First-principles data

| compound | symmetry | theory | remark | result |
|---|---|---|---|---|
| Pnma MoO3(100) covered by R-3m Bi2Te3(0001) | - | r²SCAN+rVV10 | - | work per unit area to separate the interface into two free surfaces 0.237 J m-2; minimum interfacial distance 3.28 Å; dipole potential step across the interface -1.27 eV |
| Fm-3m Ca(111) on P-3m1 La2O2S(0001), fit 2 | - | r²SCAN+rVV10 with HSE06 band edges | this method failed a lab check: a barrier's change between two metals on one substrate | Schottky barrier to the conduction band 0.355 eV; Schottky barrier to the valence band 3.73 eV |
| Cd(0001)/Sc2Si2O7(111) (thortveitite type) stack | - | r²SCAN+rVV10 | this method failed a lab check: a work of adhesion's change between two substrates | reversible work per unit area to separate the interface into two free surfaces 0.490 J m-2; adhesion energy Wad (capped at twice the metal's surface energy) 0.493 J m-2; wetting angle 85.8 deg |
| R-3m Al4C3(0001) contacted by Im-3m Cs(111) | - | r²SCAN+rVV10 with HSE06 band edges | this method failed a lab check: a barrier's change between two metals on one substrate | Schottky barrier to the conduction band 0.0486 eV; Schottky barrier to the valence band 2.09 eV |
| P6_3/mmc WSe2(0001) covered by P-3m1 Mg3Sb2(0001) | - | r²SCAN+rVV10 | - | work per unit area to separate the interface into two free surfaces 0.425 J m-2; minimum interfacial distance 2.79 Å; dipole potential step across the interface -0.859 eV |
| vertical MoSe2/MgAl2Se4 heterostructure of monolayers | - | HSE06 with r²SCAN's spin-orbit shift | - | computed band gap of MgAl2Se4 2.10 eV; computed band gap of MoSe2 1.79 eV |
| P4/nmm Ba2OTe(001) contacted by Pm-3m MgPd(100) | - | r²SCAN+rVV10 with HSE06 band edges | this method failed a lab check: a barrier's change between two metals on one substrate | Schottky barrier to the conduction band 0.164 eV; Schottky barrier to the valence band 2.25 eV |
| Sc3InO | Pm-3m | DFT (r2SCAN) | - | B0 106 GPa |
| C2/c BiVO4(11-1) covered by Cmcm NbB(010), fit 4 | - | r²SCAN+rVV10 | this method failed a lab check: work of separation | work per unit area to separate the interface into two free surfaces 2.77 J m-2 |
| I4/mcm CuAl2(101) covered by I4/mmm In(101), fit 4 | - | r²SCAN+rVV10 | - | work per unit area to separate the interface into two free surfaces 1.44 J m-2; minimum interfacial distance 2.68 Å; ΔΦ (In relative to CuAl2) -0.765 eV |
| C2/c Nb2O5(100) covered by Ima2 Ca2Ga2O5(010) | - | r²SCAN+rVV10 | - | work per unit area to separate the interface into two free surfaces 1.63 J m-2; minimum interfacial distance 1.90 Å; dipole potential step across the interface -1.04 eV |
| AlxGa1−xAs (x = 0.0625)/GaAs1−xPx (x = 0.25) heterojunction on a (110) In0.125Ga0.875P substrate | - | HSE06 with spin–orbit coupling | - | electron barrier from Al0.0625Ga0.9375As into GaAs0.75P0.25 0.112 eV; hole barrier from Al0.0625Ga0.9375As into GaAs0.75P0.25 0.129 eV; computed band gap of Al0.0625Ga0.9375As 1.38 eV; computed band gap of GaAs0.75P0.25 1.62 eV |